RhCu4Zn5 in P4/mmm by GGA-PBEsol → frequency of the lowest Γ-point optical mode (negative values denote imaginary frequencies) 69.97 1/cm
CuRuSr2O6 in R3 by GGA-PBEsol → volume per atom 11.9 Å³/atom
Ni7V in Amm2 by r2SCAN+rVV10 → DOS near EF (about ±0.4 eV) 1.523 states/eV per atom
Al3Fe4V in P4/mmm by PBEsol+DMFT → maximum PM-phase persistent d-shell moment 0.598 Bohr magnetons, max. d-shell μ_inst 1.792 Bohr magnetons
PbLi2GeCl6 in R3, neutral antisite Ge on the Cl sublattice (site 2 of 2), 40-atom supercell, referenced to the pure elements by WC (remark: doubtful: it includes the strain energy of another functional's geometry) → formation energy E_f 4.25 eV
AuGaS2 in Ibam by rev-vdW-DF2 → bulk elastic modulus 30 GPa
SnRhMg2 in P63/mmc, Pd at the Rh position, sublattice concentration 1/8 by BEEF-vdW (remark: doubtful: it includes the strain energy of another functional's geometry) → ΔE_sub -0.06 eV
La6P3As2Bi in C2/m by r²SCAN → lattice constant a 19.16 Å, b 4.376 Å, length of lattice vector c 8.817 Å